GaGeAs (P3m1) was studied in r2SCAN+rVV10, where its magnetic moment equals 0.0 μB/atom.